First-principles data

[r²SCAN+U] triclinic Li4NiO7Si2 (P1): nearest neighbours (Si–O) = 1.60 Å, nearest neighbours (Li–O) = 1.89 Å, nearest neighbours (Ni–O) = 1.96 Å
[r2SCAN] monoclinic Au6Hf2Zn (C2/m): states at the Fermi level per eV per atom of its element (Hf 5d) = 0.75, states at the Fermi level per eV per atom of its element (Au 5d) = 0.056, states at the Fermi level per eV per atom of its element (Zn 3d) = 0.007
[r²SCAN shifted to the HSE06 gap] tetragonal Ag2BeS4Sn (I-4): calculated onset above band gap = 0.10 eV, onset of direct absorption at 10 per μm = 2.96 eV, direct absorption at 589 nm = 0.49 per μm, efficiency of an ideal solar cell 0.5 μm thick by direct absorption = 18.2 %
[r²SCAN+rVV10] cubic Bi3Y4 (I-43d): volume = 29.3 Å³/atom
[r²SCAN+rVV10] orthorhombic AlF5In2 (Cmcm): calculated least direct gap = 2.86 eV
[r²SCAN+U+rVV10] MoF4 (Fmmm): Neel temperature = 62 K, mean field temperature = 161 K, Curie Weiss temperature = -209 K, magnon bandwidth = 42 meV, fastest magnon speed = 18 km/s
[r²SCAN+U] W(PO4)F (C2/c): bulk over shear modulus = 2.81, longitudinal sound speed = 4.22 km/s, transverse sound speed = 2.08 km/s, mean sound speed = 2.33 km/s, Debye temperature = 292 K, minimum lattice thermal conductivity = 0.82 W/(m K)
[r2SCAN] orthorhombic InMnS4Zn (Imma): states at the Fermi level per eV per atom of its element (Zn 3d) = 0.006, states at the Fermi level per eV per atom of its element (Mn 3d) = 0.33, states at the Fermi level per eV per atom of its element (In 5s) = 0.001, states at the Fermi level per eV per atom of its element (In 5p) = 0.013, states at the Fermi level per eV per atom of its element (S 3p) = 0.18
[r2SCAN] orthorhombic Cs2HNbO4 (Cmc21): hole mass (along a) = 11 m_e, hole mass (along c) = 15 m_e, hole mass (along b) = 25 m_e
[r2SCAN] orthorhombic LaMg4Pt (Pmma): volume = 23.6 Å³/atom
[r2SCAN] hexagonal Ga2LaRu3 (P6/mmm): net magnetic moment = 0.39 μB/atom
[r2SCAN] tetragonal Au2Ho2In (P4/mbm): reflectance (450 nm) = 48 %, reflectance (550 nm) = 48 %, reflectance (633 nm) = 67 %, reflectance (650 nm) = 67 %